Fe2Si2O5(OH)4 in No. 1
functional: r2SCAN+U+rVV10
density: 3.06 g/cm³
energy above competing phases: 35 meV/atom

YB3 in Pbam
functional: GGA-PBE
density: 4.37 g/cm³
cohesive energy: 6.19 eV/atom
states at Fermi level: 0.21 per eV per atom

RhTeCl in No. 10, without spin polarization
functional: r2SCAN+rVV10
density: 6.31 g/cm³
cohesive energy: 3.64 eV/atom
states at Fermi level: 0.811 per eV per atom

MoCl3 in C2/m
functional: GGA-PBE
density: 3.14 g/cm³
energy above competing phases: 9 meV/atom
cohesive energy: 3.59 eV/atom
measured: MoCl3 (monoclinic): density = 3.74 g/cm³ (298 K)

TaNi3 in No. 139
functional: r²SCAN
density: 12.31 g/cm³
energy above competing phases: 40 meV/atom
cohesive energy: 5.78 eV/atom
states at Fermi level: 0.43 per eV per atom

Hf3Co4Si4 in Immm
functional: GGA-PBE
density: 9.57 g/cm³
energy above competing phases: 9 meV/atom
cohesive energy: 6.03 eV/atom
states at Fermi level: 0.74 per eV per atom

ordered Ba0.5Sr0.5Rh2As2 in No. 123
functional: r²SCAN
density: 7.54 g/cm³
energy above competing phases: -1 meV/atom
cohesive energy: 4.62 eV/atom
states at Fermi level: 0.61 per eV per atom

Ni3As5Te in No. 31
functional: r²SCAN
density: 7.23 g/cm³
energy above competing phases: 34 meV/atom
cohesive energy: 3.63 eV/atom
states at Fermi level: 0.38 per eV per atom

Ca2MnOsO6 in No. 14
functional: r²SCAN
density: 6.26 g/cm³
cohesive energy: 5.59 eV/atom
states at Fermi level: 0.134 per eV per atom

HfBr2F2 in No. 123
functional: r2SCAN+rVV10
density: 4.19 g/cm³
energy above competing phases: 103 meV/atom
cohesive energy: 5.03 eV/atom

Ba2Mn2SnSb3 in No. 71
functional: r²SCAN
density: 5.78 g/cm³
energy above competing phases: 46 meV/atom
cohesive energy: 3.41 eV/atom
states at Fermi level: 0.36 per eV per atom

alpha-quartz GeO2 in P3121
functional: r2SCAN+U+rVV10
density: 4.39 g/cm³
measured: density = 4.25 g/cm³ (hexagonal, 298 K)

Na5VO4F2 in No. 4
functional: r²SCAN
density: 2.58 g/cm³
cohesive energy: 4.44 eV/atom

BaTiO3 in P41
functional: r²SCAN
density: 5.95 g/cm³
energy above competing phases: -41 meV/atom
cohesive energy: 6.46 eV/atom
measured: BaTiO3 (perovskite, P4mm): density = 6.02 g/cm³

KPt2S3 in No. 166
functional: GGA-PBE
density: 6.03 g/cm³
energy above competing phases: -60 meV/atom
cohesive energy: 4.22 eV/atom
measured: KPt2S3 (phase not stated): density = 6.44 g/cm³ (288 K)

Ti5MoSb2 in No. 132
functional: r²SCAN
density: 6.92 g/cm³
energy above competing phases: 54 meV/atom
cohesive energy: 4.66 eV/atom
states at Fermi level: 0.72 per eV per atom